Computed values

At the PBEsol level, the (001) facet of rock-salt tin selenide (space group Fm-3m, #225) (thickness t = 14.9 Å) shows a surface energy per unit area of 0.2 J m-2.
According to PBEsol, the (010) surface of SnSi2CGe2 (space group Imm2) (3.8 Å film) has a surface energy per unit area of 0.8 J m-2.
According to PW91, the (11-20) facet of Pb3SSeTe (space group P3m1, #156) (thickness t = 6.5 Å) (remark: doubtful: it includes the strain energy of another functional's geometry) has a surface energy per unit area of 0.4 J m-2.
At the PBEsol level, the (11-20) facet of WC-type niobium nitride (space group P-6m2, #187) (thickness t = 5.9 Å) shows a surface energy per unit area of 3.2 J m-2.
According to PET-MAD-S 1.6 (machine-learned potential), the (11-20) facet of CTiW (space group P3m1, #156) (thickness t = 4.5 Å) has a surface energy per unit area of 3.6 J m-2.
At the PET-OMAD-S (machine-learned potential) level, the (11-20) facet of AuYZn4 (space group P6/mmm, #191) (thickness t = 8.8 Å) shows a surface energy per unit area of 1.1 J m-2.
According to CHGNet 0.3.0 (machine-learned potential), the (010) facet of HfO4W (space group Cmmm, #65) (thickness t = 14.0 Å) has a surface energy per unit area of 0.7 J m-2.
At the PET-MAD-S 1.6 (machine-learned potential) level, the (100) surface of Pt2GeSi (space group Pmma) (9.9 Å film) shows a surface energy per unit area of 0.6 J m-2.